- Sr6SiGeO2 (P4/mmm): HSE (remark: doubtful: the gap is so narrow that the bands may be inverted) average electron effective mass 0.05 mₑ
- trigonal barium silicide, +1.6% uniaxial strain along [11-20], other dimensions held: vdW-DF3-opt1 average DOS within approximately ±0.2 eV of the Fermi level 0.328 states/eV per atom, average vF 5.557 10⁵ m/s
- TiTaO4 (C2/m): DFT-LDA average DOS within approximately ±0.4 eV of the Fermi level 0.443 states/eV per atom, spin polarization around the Fermi energy 0.27 %, maximum spin magnetic moment on a single atom 0.299 Bohr magnetons
- UPd2Al3 (P6/mmm): HSE (remark: not the ground state) volume per atom 18 Å³ per atom
- ZnIn2PbAs4 (I-42m): PET-OMat-S (machine-learned potential) volume per atom 29 Å³ per atom
- Zn2HfGeO6 (R3): HSE calculated minimum direct band gap 4.466 eV
- Bi3SbS3 (P2_1/m), -2% biaxial strain in the (100) plane: GGA-PBEsol strain energy per atom 5.974 meV per atom, average of the two in-plane principal stresses (tension taken as positive) -1.536 GPa
- CdAl4SbAs3Se (Pm), +2.25% biaxial strain in the (100) plane: r²SCAN direction-averaged hole mass mh (harmonic mean) 0.302 mₑ, strain energy per atom 10.62 meV per atom, average of the two in-plane principal stresses (tension taken as positive) 2.974 GPa